At the DFT (r2SCAN) level, ReB (space group #187) shows a V/N of 11 Å³ per atom.
At the DFT (r2SCAN) level, ScAl<sub>2</sub>V<sub>8</sub>(BO<sub>3</sub>)<sub>11</sub> (space group #155) shows a V/N of 9 Å³ per atom.
According to r2SCAN+rVV10, LaBiO<sub>4</sub> (space group #15) has a V/N of 14 Å³ per atom.
According to DFT (r2SCAN), Zr3N12Te4 (space group P4/nbm) (no spin) has a V/N of 14 Å³ per atom.